Simulation summary

Formula	Space group	System	Method	Remark	Electron affinity χ [eV]
ordered GeS0.2Te0.8	Cm, No. 8	(010) facet, 6.1 Å film	LDA	-	4.52
CdHgSSe	R3m, No. 160	(11-20) facet, 6.5 Å film	HSE06	-	4.19
BiSb3Se6	Cm, No. 8	2D sheet, 1 layer	LDA	-	5.25
ordered Mg0.5Cd0.5Cl2	C2/m, No. 12	2D sheet, 1 layer	PBE+D3	-	3.66
GaBN2	R3m, No. 160	(11-20) facet, 5.8 Å film	HSE06@PBE	-	2.89
AlVO4	I-4m2, No. 119	(100) facet, 7.4 Å film	PBEsol	-	6.24
Ge2Sb4SeTe7	Cm	sheet, 2 layers	r²SCAN+rVV10	doubtful	4.24
ordered In0.5Ga0.5P	Pmn21, No. 31	(100) facet, 8.1 Å film	LDA	-	3.96
ordered TlCl0.5I0.5	Amm2, No. 38	2D sheet, 3 layers	rev-vdW-DF2	doubtful	3.60
ordered Sc0.5In0.5N	P3m1, No. 156	(11-20) facet, 3.6 Å film	PBEsol	-	2.97
SiSe2	I-42d, No. 122	(110) facet, 10.0 Å film	r²SCAN	-	4.21
InGaNAs	P3m1, No. 156	(11-20) facet, 7.4 Å film	RPBE+D3	-	4.15